First-principles data

(0001) surface of β-Si<sub>3</sub>N<sub>4</sub> terminated by NH<sub>2</sub> (6.0 nm⁻²) and NH (6.0 nm⁻²), etch step (*N)SiF3 + COF2(g) → *N(COF) + SiF4(g) (COF2 breaking the last Si-N back bond; once the site has reacted with 2 HF; the site also has a dative bond), 1.50 nm² supercell / HSE06-D3(BJ)//r²SCAN+rVV10 with a ωB97M-V cluster correction (remark: r2SCAN+rVV10 missed its lab check on barriers; a higher saddle may lie on the way; a lower path may exist; other bonds change too; the reference surface relaxed to a lower form; the saddle covers only a later part of the step) / intrinsic activation barrier (referenced to the adsorbed reactants) 2.64 eV / TS energy relative to isolated reactants 2.24 eV / overall barrier height (greatest energy of any state above any preceding one, desorption steps included) 2.64 eV
α-cristobalite SiO<sub>2</sub>(101) at a surface fluorine density of 4.9 nm⁻², etch step (*O)SiF3 + F(g) → *O• + SiF4(g) (F• breaking the last Si-O back bond, from the Si side; once the site has reacted with 2 HF), surface unit cell of 1.63 nm² / HSE06-D3(BJ)//r²SCAN+rVV10 with a ωB97M-V cluster correction (remark: r2SCAN+rVV10 missed its lab check on barriers; a barrierless path may exist; semilocal DFT tends to lower or remove radicals' barriers) / ΔE‡ relative to the adsorbed state 0.47 eV / transition state energy with respect to the separated reactants 0.41 eV / backward barrier from the adsorbed product state 1.30 eV / overall barrier height with desorption, max(E<sub>j</sub> − E<sub>i</sub>) for state j after state i 0.47 eV
Ge(001)-(2×1):H surface, apart from the reacting sites, reaction F* + H* → HF(g) (recombinative desorption) at the two atoms of one dimer (Ge-F and Ge-H), surface cell area 2.56 nm² / rev-vdW-DF2//r²SCAN+rVV10 (remark: r2SCAN+rVV10 missed its lab check on barriers) / barrier height 1.53 eV / backward barrier from the adsorbed products 0.37 eV
Si(111) with a single hydrogen atom chemisorbed on each first-layer silicon atom, etch step (*Si)GeF3 → *SiF + GeF2(g) (GeF2 leaving), 1.15 nm² supercell / r²SCAN+rVV10 (remark: this method missed its lab check on barriers) / ΔE‡ 1.15 eV